Task: estimate the non-spin-polarized r2SCAN+rVV10//rev-vdW-DF2 in VASP result for CNH* dissociation into NH* and C* on Rh(111) (remark: the same calculation in rev-vdW-DF2 missed its lab check; these minima needn't be the lowest).
Answer: forward barrier from the local minimum just before the transition state 1.367 eV and reverse barrier from the local minimum just after the transition state 0.320 eV

Q: What does optB88-vdW//rev-vdW-DF2 give for the reaction Al(Me-amd)(CH3)* → Al(Me-amd)* + CH3* on Ru(0001) (Me-amd: N,N'-dimethylacetamidinate) (remark: this method puts whole depositions too far uphill)?
A: The reaction energy (each species adsorbed separately) is 0.24 eV.

Task: estimate the LAK on r2SCAN geometries result for an In atom (bonded to 5 O; 3.26 Å from the defect) at interstitial H (charge -1; as H on metal; nearest metals Ga at 1.6 Å, Ga at 2.9 Å, Ga at 3.1 Å, In at 3.2 Å and In at 3.2 Å) in a-In–Ga–Zn–O with cation ratio In:Ga:Zn = 1:4:1 (remark: such values missed their lab check, which had only other elements; a learned potential made the glass; usually not the lowest form at this charge; includes a lasting rearrangement of the glass).
Answer: quadrupole coupling C_Q of ¹¹⁵In 148 MHz

Q: What does r²SCAN give for tellurium replacing oxygen in monoclinic HfO2 (on the O site with 3 Hf neighbours at a mean 2.08 Å, net spin 0 μB at charge +2 and 1 μB at charge +1) (remark: it has rearranged away from the named sites; one charge is never the lowest (negative U); such values missed their lab check)?
A: The relaxation energy (charge +2, from the geometry of charge +1) is 1.47 eV, the Huang Rhys factor (charge +2, from the geometry of charge +1) is 60, the effective phonon energy (charge +2, along the +2/+1 configuration coordinate) is 21 meV, the relaxation energy (charge +1, from the geometry of charge +2) is 1.65 eV, the Huang Rhys factor (charge +1, from the geometry of charge +2) is 79 and the effective phonon energy (charge +1, along the +2/+1 configuration coordinate) is 18 meV.

Q: What does transition-state theory on HSE06-D3(BJ)//r2SCAN+rVV10 give for the reaction SiH3CH3(g) → SiH2CH3* + H* (dissociative adsorption) at the two atoms of one dimer (bare Si and bare Si) on clean silicon (001) 2×1 surface under an equibiaxial in-plane strain of −3.0% (2.22 nm² cell) (remark: r2SCAN+rVV10 missed its lab check on barriers)?
A: The log10 of the rate constant of crossing the barrier in s⁻¹ (from the adsorbed state, 800 °C) is 10.7 and the log10 of the rate constant of crossing the barrier in s⁻¹ (from the adsorbed state, 1000 °C) is 10.9.

Q: What does B3LYP-D4/C-PCM give for the aqueous oxidation of the Si-Si bond of SiH2(OH)-SiH2CH3 (a cluster model of carbon-doped silicon) by HO2⁻ (3 further explicit waters, etchant at 1 mol/L, multistep oxidation) (remark: this method missed its lab check)?
A: The Gibbs energy rise at 25 °C (between the two points that set ωB97M-V's barrier) is 44.7 kJ/mol.

Q: What does r2SCAN+SOC give for Al1 C1 Y3 (Pm-3m) (r2SCAN structure) (remark: its Fermi surface is small, so slight doping could change this greatly)?
A: The mean Fermi velocity is 2.64 ×10⁵ m/s.

Task: estimate the B2GP-PLYP-D3(BJ)//ωB97X-D3(BJ) result for the gas-phase ion-pair formation e⁻ + TaO(OMe) → Ta(OMe)⁺ + O⁻ + e⁻ (remark: not checked against measurements; a ground state's spin is unsure).
Answer: thermochemical threshold energy at 0 K 13.38 eV